Sc3Ir2Ga (P4/mmm, No. 123) | r2SCAN meta-GGA | reflectance (450 nm): 43 % | reflectance (550 nm): 52 % | reflectance (633 nm): 58 % | reflectance (650 nm): 59 %
TbAuGe (P63mc, No. 186) | r2SCAN meta-GGA | plasma frequency: 1.23 eV | rms Fermi velocity: 2.96 ×10⁵ m/s | resistivity times mean free path: 140 ×10⁻¹⁶ Ω m² | lowest plasma frequency: 0.80 eV | highest plasma frequency: 1.39 eV | resistivity times mean free path along best axis: 111 ×10⁻¹⁶ Ω m²
PtS2 (P21/c, No. 14) | r2SCAN+rVV10 | gap slope with pressure: -46.4 meV/GPa | calculated gap slope with log volume: 1.59 eV | calculated least direct gap slope with log volume: 3.12 eV | hydrostatic bulk modulus: 34.2 GPa
TiAl3-type TaPd3 | r2SCAN meta-GGA | interband ε2 (3 eV): 37 | interband ε2 (5 eV): 9.7
Nb9Mo7 (Pm-3m) | r2SCAN meta-GGA | formation energy: -0.11 eV per atom
Ca3Ga2Sn4 (C2/m) | r2SCAN meta-GGA | permittivity at 633 nm (ε1): 12 | permittivity at 633 nm (ε2): 19
Ag3AlSe3 (P21/c) | r2SCAN+rVV10 | field gradient Vzz (Al): -1.58 ×10²¹ V/m² | field gradient's asymmetry (Al): 0.85 | quadrupole coupling size (Al): 5.59 MHz | highest NQR line (Al): 1.52 MHz
SrPt2InSn (P21/m, No. 11) | r2SCAN meta-GGA | unscreened plasma energy of free electrons: 4.24 eV | least unscreened plasma energy over polarisations: 3.44 eV | lowest plasmon: 11.92 eV | plasmonic quality −ε1/ε2 at 633 nm: 0.70 | sunlight absorbed by an opaque piece: 35 % | daylight through a 10 nm film: 33 %